Simulation summary

Calculations on the gas-phase ligand exchange Sc(acac)3 + BH3 → ScH(acac)2 + BH2OC(CH3)(CHC(CH3)(O)) (acac: acetylacetonate) with ωB97X-D3(BJ) yield a length of the new scandium–hydrogen bond in the first reaction product of 1.82 Å, a first-product Mayer bond order for the newly created Sc–H bond of 0.94, a partial atomic charge (Hirshfeld) on Sc in product 1 of 0.52 e, a new B–O bond length in the second product of 1.53 Å, a B–O Mayer bond order in the second product (new bond) of 1.58 and a Hirshfeld charge on B in the second product of 0.06 e.